Computed values

formula & system & functional & mean distance from O to 2 Si neighbours (for the defect's O, 64-site cell, one k-point) [Å] & bond length F-Si (at the defect, 64-site cell, one k-point) [Å] \\
\hline
Si & complex formed by interstitial fluorine and interstitial oxygen, defect charge -1, Cs point symmetry & PBEsol at r²SCAN's lattice & 1.661 & 1.875 \\